Calculated properties

We ran r²SCAN+rVV10 on Ba3Zn2Ga4 (P-6m2) and found that its volume is 28.2 Å³/atom.

We ran r²SCAN+D4 on HfZrS6 (No. 6) and found that its density is 4.59 g/cm³ and its energy above competing phases is 0 meV/atom.